Computed values

With PBEsol on HSE06 geometries, we obtain for a Ni(Al) center in wurtzite aluminum nitride (charge -2, spin 1/2, about Cs symmetry, nucleus: Ni with 4 N at 2.06 to 2.18 Å, part of the defect and with the most spin) (remark: transition-metal guests' couplings missed their lab check; the orbital term is left out, and may be large) an axial ⁶¹Ni hyperfine coupling b (A∥ = a + 2b) of -72.2 MHz.
Calculations on a Ni(C) center in diamond (carbon) (charge 0, spin 1, about C3v symmetry, nucleus: Ni with 4 C at 1.76 to 1.77 Å, part of the defect and with the most spin) with PBEsol on HSE06 geometries (remark: transition-metal guests' couplings missed their lab check; the orbital term is left out, and may be large) yield an axial ⁶¹Ni hyperfine coupling b (A∥ = a + 2b) of 36.5 MHz.